Simulation summary

DFT-HSE06 predicts that ScYbNaS3 (No. 12) has a computed band-gap energy of 1.3 eV.
r2SCAN+U gives VTiCa2O6 (No. 14) a computed band-gap energy of 0.4 eV.
DFT-HSE06 gives MgOs2O6 (R3) a computed band-gap energy of 1.7 eV.
DFT-PBEsol predicts that Co2Ni2LaCa3N4 (No. 35) has a computed band-gap energy of 0.0 eV.
DFT-HSE06 gives AlCoNa2O4 (No. 166) a computed band-gap energy of 4.4 eV.
DFT-HSE06 gives ScCsO2 (No. 122) a computed band-gap energy of 5.2 eV.
DFT-HSE06 gives NiFe2V4B7N7Br6Cl8 (P1) a computed band-gap energy of 2.4 eV.
DFT-PBEsol gives ordered Zr0.5Ti0.5Mn2 (No. 186) a computed band-gap energy of 0.0 eV.
DFT-HSE06 gives Nd2NiHfAs2F4 (P3m1) (remark: 4f levels left out) a computed band-gap energy of 0.8 eV.
DFT-r2SCAN gives iron mononitride (No. 136) a computed band-gap energy of 0.5 eV.
r2SCAN+rVV10 gives magnesium indium telluride (No. 121) a computed band-gap energy of 1.2 eV.
DFT-HSE06 predicts that Li6LaAs3 (P31m) has a computed band-gap energy of 1.2 eV.
GW (G0W0 from r2SCAN) predicts that ordered MgSiAs0.5P1.5 (No. 5) has a computed band-gap energy of 2.3 eV.
DFT-HSE06 gives Cd3TeSe2 (Imm2) a computed band-gap energy of 1.4 eV.
DFT-r2SCAN gives InMoB2O6 (No. 15) a computed band-gap energy of 2.0 eV.
DFT-r2SCAN gives SnZnCaN2 (No. 160) a computed band-gap energy of 1.1 eV.